DFT results

Calculations on TbMg(111) deposited on IrGe₄(0001) with r²SCAN+rVV10 yield a work of separation of 3.52 J/m², a shortest distance across of 2.63 Å and a contact potential of -1.80 eV.
With r²SCAN+rVV10, we obtain for NiSi₂(110) deposited on Y₂SiO₅(20-1) (remark: this method failed a lab check: work of separation) a work of separation of 0.93 J/m².
With r²SCAN+rVV10, we obtain for Cu₃Sn(001) deposited on AlGaAs₂(001) [zincblende (100)] (remark: this method failed a lab check: work of separation) a work of separation of 1.16 J/m².
Calculations on Sb₂Te(0001) deposited on RbSmS₂(0001) with r²SCAN+rVV10 (remark: this method failed a lab check: work of separation) yield a work of separation of 0.23 J/m².
Calculations on LiZn(111) deposited on Rb₂SnCl₆(111) with r²SCAN+rVV10 (remark: this method failed a lab check: work of separation) yield a work of separation of 1.47 J/m².
Calculations on TbHg(100) deposited on Y₂C₃(100) with r²SCAN+rVV10 yield a work of separation of 2.72 J/m², a shortest distance across of 2.32 Å and a contact potential of -0.29 eV.
With r²SCAN+rVV10, we obtain for Y₃Ge₅(010) deposited on Ta₂O₅(100) (remark: this method failed a lab check: work of separation) a work of separation of 1.29 J/m².
With r²SCAN+rVV10, we obtain for CsCl(110) deposited on hexagonal MoS₂(0001) a work of separation of 0.27 J/m², a shortest distance across of 3.62 Å and an interface dipole of -0.34 eV.
With r²SCAN+rVV10, we obtain for Pt(001) on ZnO(11−20) (wurtzite structure) (remark: this method failed a lab check: a work of adhesion's change between two substrates) a work of separation of 1.68 J/m², a work of adhesion (at most twice the metal's surface energy) of 1.68 J/m² and a contact angle of 109 degrees.
With r²SCAN+rVV10, we obtain for Cu₂ZnGeS₄(110) deposited on Sc₂S₃(001) a work of separation of 0.83 J/m², a shortest distance across of 2.19 Å and an interface dipole of 0.21 eV.
Calculations on an Ag(001)/NbO(110) stack with r²SCAN+rVV10 yield a work of separation of 2.11 J/m², a work of adhesion (at most twice the metal's surface energy) of 2.11 J/m², a contact angle of 51 degrees and a spacing of 2.09 Å.
With r²SCAN+rVV10, we obtain for ScPdSb(110) deposited on Ag₂SiO₃(011) a work of separation of 2.21 J/m², a shortest distance across of 1.95 Å and an interface dipole of 0.53 eV.